First-principles data

| crystal | space group | case | theory | remark | E_vac − EF [eV] |
|---|---|---|---|---|---|
| Y3Pt2Ni(010) slab | P21/m | 8.7 Å thick film | HSE06 | - | 3.5 |
| V5Si | Cmmm | (010) surface, 6.1 Å film | HSE12s | - | 4.8 |
| Mg4Rh5Ge(110) slab | P4/mmm | 4.3 Å thick film | BLYP | - | 3.3 |
| TiW6(11-20) slab | R-3 | 17.6 Å thick film | optB88-vdW | - | 4.3 |
| RuAsTe | P21/c | (001) surface, 8.8 Å film | rSCAN | - | 4.7 |
| TaRuRhGe | - | (100) film, film thickness ~8 Å | vdW-DF-C09 | - | 4.4 |
| Zr2O(001) slab | Pnnm | 9.6 Å thick film | r2SCAN | - | 3.2 |
| La4HfAs5(100) slab | I4 | 4.7 Å thick film | optB88-vdW | - | 3.0 |
| CaBSi | P-6m2 | (11-20) surface, 10.6 Å film | LDA | - | 3.6 |
| WSi2C3 | - | (010) film, around 14 Å in thickness, indices relative to the ordered structure's axes, outermost C exchanged for Sn | r2SCAN | - | 4.1 |
| YbAuSb | - | (10-10) film, film thickness ~8 Å | MS-B86bl | - | 4.2 |
| Y3CuGa2Al3(10-10) slab | P-62m | 6.0 Å thick film | HSEsol | - | 3.4 |
| Ca3Mg4Y2 | - | (0001) film, around 10 Å in thickness, indices relative to the ordered structure's axes, outermost Ca exchanged for Na | HSE06 | doubtful | 2.8 |
| RhPtNi2 | I-4m2 | (100) surface, 3.6 Å film | PBEsol+SOC | - | 5.2 |
| AgCu5(010) slab | Cmmm | 5.5 Å thick film | r2SCAN+SOC | - | 4.6 |
| BaAg4As2(001) slab | P42/mnm | 6.4 Å thick film | HSE06 | - | 4.1 |
| Zr5Cu2Al(100) slab | I4/mmm | 10.7 Å thick film | BEEF-vdW | - | 3.8 |
| IrCu3(10-10) slab | P63/mmc | 13.4 Å thick film | optB86b-vdW | - | 5.3 |
| GeSi3C3Sn(010) slab | Amm2 | 10.3 Å thick film | HISS | doubtful | 5.0 |
| Ti2Pd2AlSb(110) slab | I-42d | 6.4 Å thick film | mBEEF | - | 4.2 |
| HfZrNbS6 | P312 | sheet, 4-layer | optB86b-vdW | - | 5.6 |
| Mg4PtSi2(11-20) slab | R-3m | 8.8 Å thick film | PBEsol | - | 3.9 |
| ZrAgAl(11-20) slab | P63/mmc | 4.5 Å thick film | PBEsol | - | 4.4 |
| Pt5NiGeSi2(100) slab | I-4m2 | 5.8 Å thick film | vdW-DF2 | doubtful: the cell's symmetry or starting geometry may have kept it from a lower structure | 5.2 |
| ScNi2Al(110) slab | Fm-3m | 4.2 Å thick film | r2SCAN+rVV10 | - | 3.6 |
| OsO2Cl2 | I4/mmm | sheet, 3-layer | r2SCAN+D3(BJ) | doubtful | 7.0 |
| YHf2N3 | P-3m1 | (11-20) surface, 9.7 Å film | r2SCAN | - | 3.1 |
| MnPt2Ni9 | - | (0001) film, slab thickness ca. 12 Å, Miller indices {111} in the underlying cubic lattice, Co substitution at the outermost Ni positions | HISS | - | 4.9 |
| Y2ZrCo2(100) slab | Immm | 3.8 Å thick film | PBEsol | - | 2.9 |
| Ca4Mg(101) slab | I4/m | 11.1 Å thick film | MVS | - | 2.7 |
| MgFe2(10-10) slab | P63/mmc | 12.4 Å thick film | r2SCAN | - | 3.8 |
| Au3InSb2(110) slab | I4/mmm | 11.2 Å thick film | HSE06 | - | 4.7 |